crystal  system  functional  remark  result
hydroxylated (0001) surface of α-Al2O3 with a bridging OH density of 15.3 nm⁻²  reaction (O)2AlMe* + H2O → (O)2Al(OH)* + CH4 (co-reactant's ligand exchange; following O-H* + AlMe3 → O-AlMe2* + CH4 and then O-H* + O-AlMe2* → (O)2AlMe* + CH4; the grafted Al is bonded to two O and one OH of the surface), 1.37 nm² cell  transition-state theory on HSE06-D3(BJ)//r2SCAN+rVV10  r2SCAN+rVV10 missed its lab check on barriers  common logarithm of the rate constant in s⁻¹ for the adsorbed reactant to cross the barrier at 300 °C 2.1; common logarithm of the rate constant in s⁻¹ for the adsorbed reactant to cross the barrier at 400 °C 3.5
OH-terminated α-cristobalite SiO2(101) with 4.9 OH nm⁻² as single silanols  reaction O-AlMe2* + MeOH → O-AlMe(OMe)* + CH4 (co-reactant's ligand exchange; following O-H* + AlMe3 → O-AlMe2* + CH4; the grafted Al is bonded to one O and one OH of the surface), 1.63 nm² cell  transition-state theory on HSE06-D3(BJ)//r2SCAN+rVV10 with a ωB97M-V cluster correction  r2SCAN+rVV10 missed its lab check on barriers  lg(k/s⁻¹) for passage over the barrier from the adsorbed state at 100 °C 0.6; lg(k/s⁻¹) for passage over the barrier from the adsorbed state at 200 °C 3.0; lg(k/s⁻¹) for passage over the barrier from the adsorbed state at 300 °C 4.6; lg(k/s⁻¹) for passage over the barrier from the adsorbed state at 400 °C 5.7
RuAl(110) with 4.0 Cl per nm² on its terrace  etch step *RuCl + *Cl → RuCl2(g) (the Ru is an adatom, and takes Cl from the terrace), 1.00 nm² cell  transition-state theory on RPBE//r2SCAN+rVV10  not checked against measurements; its electronic state is in doubt; r2SCAN+rVV10's magnetism here may be an artefact; the products lie above the transition state  log10 of the rate constant for crossing the barrier (in s⁻¹) at 25 °C 2.3; log10 of the rate constant for crossing the barrier (in s⁻¹) at 250 °C 7.1; log10 of the rate constant for crossing the barrier (in s⁻¹) at 600 °C 9.7
otherwise H-covered Ge(001) with a (2×1) reconstruction  reaction SnCl2(g) → SnCl2* (addition to dangling bonds; the Sn atom bridges the two sites) at the two atoms of one dimer (bare Ge and bare Ge), 2.56 nm² cell  transition-state theory on RPBE//r2SCAN+rVV10  r2SCAN+rVV10 missed its lab check on barriers; a barrierless path may exist; a lower path may exist  common logarithm of the rate constant in s⁻¹ for the adsorbed reactant to cross the barrier at 300 °C 6.5; common logarithm of the rate constant in s⁻¹ for the adsorbed reactant to cross the barrier at 400 °C 7.5; common logarithm of the rate constant in s⁻¹ for the adsorbed reactant to cross the barrier at 500 °C 8.2
Si0.5Ge0.5(100) surface with OH on the Si atom and H on the Ge atom of every dimer, on alternating sides of the dimer row  etch step (*GeH)(*Si)2Si(OH) + HF(g) + HF(g) → (*GeH)(*Si)SiF(OH) + *SiH + HF(g) (HF breaking the Si-Si back bond, with a second HF as the proton's relay), at the Si that starts bonded to O at 1.66, Si at 2.35, Si at 2.36 and Ge at 2.47 Å, whose 2.35 Å bond breaks, 1.22 nm² cell  transition-state theory on RPBE//r2SCAN+rVV10  r2SCAN+rVV10 missed its lab check on barriers; one random arrangement of the alloy  log10 of the rate constant in s⁻¹ for passage from the adsorbed state through the TS at 25 °C -11.8; log10 of the rate constant in s⁻¹ for passage from the adsorbed state through the TS at 250 °C -1.4; log10 of the rate constant in s⁻¹ for passage from the adsorbed state through the TS at 600 °C 4.2
bare GaAs(110) surface  reaction GaCl3(g) → GaCl2* + Cl* (dissociative adsorption; GaCl2 goes to the As atom and Cl to the Ga atom) at two bonded surface atoms (bare Ga and bare As), 1.35 nm² cell  transition-state theory on ωB97M-V//r2SCAN+rVV10  r2SCAN+rVV10 missed its lab check on barriers  common logarithm of the rate constant in s⁻¹ for the adsorbed reactant to cross the barrier at 400 °C 7.1; common logarithm of the rate constant in s⁻¹ for the adsorbed reactant to cross the barrier at 550 °C 8.2; common logarithm of the rate constant in s⁻¹ for the adsorbed reactant to cross the barrier at 700 °C 8.9
2×1-reconstructed Si(001) with all other surface sites terminated by H  reaction Si(SiH3)4(g) → Si(SiH3)3* + SiH3* (dissociative adsorption) at the two atoms of one dimer (bare Si and bare Si), 2.36 nm² cell  transition-state theory on rev-vdW-DF2//r2SCAN+rVV10  r2SCAN+rVV10 missed its lab check on barriers  lg(k/s⁻¹) for passage over the barrier from the adsorbed state at 400 °C 9.0; lg(k/s⁻¹) for passage over the barrier from the adsorbed state at 600 °C 9.8; lg(k/s⁻¹) for passage over the barrier from the adsorbed state at 800 °C 10.3; lg(k/s⁻¹) for passage over the barrier from the adsorbed state at 1000 °C 10.6
clean (0001) surface of Co  reaction F* + SiF3* → SiF4 (ligand's removal by a reducing agent's fragment; following SiF4 → SiF3* + F*; the grafted Si is bonded to one Co of the surface), 0.84 nm² cell  transition-state theory on rev-vdW-DF2//r2SCAN+rVV10  not checked against measurements  log10 of the rate constant in s⁻¹ at 100 °C 4.7; log10 of the rate constant in s⁻¹ at 200 °C 6.4; log10 of the rate constant in s⁻¹ at 300 °C 7.4; log10 of the rate constant in s⁻¹ at 400 °C 8.2